A Pb dopant on a Mg site in InMgZr2 (P4/mmm) (1/8 substitution) was studied in DFT-HSE06 (remark: doubtful: it includes the strain energy of another functional's geometry), where its substitution energy equals -0.5 eV.
An O dopant on a C site (site 2 of 2) in C2SeY2 (P-1) (1/12 substitution) was studied in MACE-MPA-0 (machine-learned potential), where its substitution energy equals -2.6 eV.
An Al dopant on a Ga site in Ga2Se2Te (I4_1md) (1/12 substitution) was studied in PET-OMat-S (machine-learned potential), where its substitution energy equals -0.6 eV.
A Sc dopant on a Zr site in MgZr2 (C2/m) (1/24 substitution) was studied in DFT-r2SCAN, where its substitution energy equals -0.2 eV.
Within MACE-MPA-0+D3(BJ) (machine-learned potential), N substituting for S (site 3 of 4) in Cd4Zn3S4Se3 (R3m) (1 in 12) is found to have a substitution energy of 2.8 eV.
Within DFT (LDA), Zn substituting for In in In2Ga2AlAs5 (I-4m2) (1 in 6) (remark: doubtful: it includes the strain energy of another functional's geometry) is found to have a substitution energy of 0.8 eV.
Within DFT-r2SCAN, W substituting for Ta (next to 5 As, 3 P and 3 Ta) in Ta3MoAs4P4 (Cm) (1 in 9) is found to have a substitution energy of 1.3 eV.
A Hg dopant on a Zn site (next to 4 Hf, 4 Y and 3 Zn) in Hf3Y2Zn2 (R3m) (1/8 substitution) was studied in SevenNet-l3i5 (machine-learned potential), where its substitution energy equals -0.2 eV.
An In dopant on a Zn site (site 3 of 3) in Ba4PdZn3 (Pmm2) (1/12 substitution) was studied in DFT-PBEsol, where its substitution energy equals -0.5 eV.
An Al dopant on a Ge site in Cl4Cs2F2Ge (I4/mmm) (1/4 substitution) was studied in DFT-r2SCAN, where its substitution energy equals -1.8 eV.
Within r2SCAN+D3(BJ)-ATM, a S dopant on a Br site in Br4Rb2Se (I4/mmm) (1/16 substitution) is found to have a substitution energy of 1.3 eV.
A Sb dopant on a vanadium site (site 1 of 2) in S8TaV2W (Pmm2) (1/4 substitution) was studied in TM (remark: doubtful: it includes the strain energy of another functional's geometry), where its substitution energy equals 4.3 eV.
Re substituting for W in Ta3W2 (I4/mmm) (1 in 10) was studied in r2SCAN+SOC (remark: doubtful: it includes the strain energy of another functional's geometry), where its substitution energy equals -1.0 eV.
Within r2SCAN+SOC, Pt substituting for Pd (site 2 of 3) in La2Pd4Al3Si (P-4m2) (1 in 16) is found to have a substitution energy of -0.6 eV.
Within rev-vdW-DF2, a Bi dopant on a S site (site 2 of 3) in Nb2PdS6 (C2/m) (1/18 substitution) (remark: doubtful: it includes the strain energy of another functional's geometry) is found to have a substitution energy of 2.0 eV.
Mn substituting for Ag in Ag2HgSnSe2Te2 (C2) (1 in 8) was studied in DFT-HSE06, where its substitution energy equals -0.7 eV.
A Na dopant on a Sr site in InMg2SnSr (I4mm) (1/9 substitution) was studied in DFT-PBEsol, where its substitution energy equals 1.4 eV.
Within DFT-r2SCAN, a Bi dopant on a Cd site in chalcopyrite cadmium tin phosphide (I-42d) (1/8 substitution) is found to have a substitution energy of 2.5 eV.
Within rMS-RPBEl, a Br dopant on a Te site in BiLaTeY (R3m) (1/7 substitution) (remark: doubtful: it includes the strain energy of another functional's geometry) is found to have a substitution energy of 1.0 eV.
A Pt dopant on a Rh site (next to 1 Au and 6 La) in AuCoLa6Rh2 (R3) (1/8 substitution) was studied in DFT-r2SCAN, where its substitution energy equals -0.8 eV.
An O dopant on a C site in C2Ta2Ti (C2/c) (1/12 substitution) was studied in BEEF-vdW (remark: doubtful: it includes the strain energy of another functional's geometry), where its substitution energy equals -2.2 eV.
Within DFT-HSE06, a Cd dopant on a Mg site (6-fold site) in majindeite (Mg2Mo3O8) (1/4 substitution) (remark: doubtful: it includes the strain energy of another functional's geometry) is found to have a substitution energy of 3.5 eV.
A Sc dopant on a La site in a sheet of ILaTl (1/8 substitution) was studied in DFT-HSE06 (remark: doubtful: a reported test of magnetic order or of stability may not show what is said of it), where its substitution energy equals 1.5 eV.
A Sb dopant on a Te site (4-fold site) in K2Te5 (C2/m) (1/20 substitution) was studied in BLYP (remark: doubtful: it includes the strain energy of another functional's geometry), where its substitution energy equals 0.6 eV.
Within DFT-HSE06, an Y dopant on a Ca site in Ca2Cu4MgSi3 (C222) (1/6 substitution) is found to have a substitution energy of -1.0 eV.
Within PBEsol+D3(BJ), a P dopant on a Ge site (next to 2 Ge and 2 Sn) in GeSn (Cm) (1/18 substitution) (remark: doubtful: it includes the strain energy of another functional's geometry) is found to have a substitution energy of 0.4 eV.
A Sc dopant on a W site in Mo3Se8W (P-6m2) (1/4 substitution) was studied in r2SCAN+D3(BJ), where its substitution energy equals -0.5 eV.
Within DFT-r2SCAN, a Nb dopant on a Ti site in Ge6MoTi2 (C222) (1/8 substitution) is found to have a substitution energy of 0.3 eV.
A Hg dopant on an Ag site (site 1 of 2) in Ag2AsCuS4 (I-4) (1/8 substitution) was studied in optB88-vdW (remark: doubtful: it includes the strain energy of another functional's geometry), where its substitution energy equals 0.4 eV.
Within DFT-r2SCAN, a C dopant on a P site (site 1 of 2) in Al2AsP (R3) (1/8 substitution) is found to have a substitution energy of 2.5 eV.
An As dopant on a Si site (site 1 of 2) in Co4GeMo4Si3 (C2) (1/9 substitution) was studied in DFT-PBEsol, where its substitution energy equals 2.1 eV.
Hf substituting for Ta in TaNbW6 (P4/mmm) (1 in 4) was studied in DFT-HSE06, where its substitution energy equals 0.8 eV.